First-principles data

Calculations on the RuO₂/o-Hf₀.₅Zr₀.₅O₂/RuO₂ stack in short circuit ((001)-oriented Pca2_1 film, O-terminated (100) electrodes) (8 cation planes thick, ordered alloy, rutile RuO2 strained to fit the film, abrupt single-domain model, polarization counted from cubic fluorite, with 1/2 O added and 1/2 H added for each outermost cation at its top interface, polarized away from the top interface) with PBEsol with a finer k-mesh on r2SCAN+rVV10 geometries (remark: not checked against measurements; an energy is sensitive to spin; the film became distorted at an interface; the reference film became distorted at an interface; includes any change in the interface's reconstruction) yield an interface hydroxylation energy vs. O₂ and H₂ at 0 K, without corrections of -0.84 eV per OH added.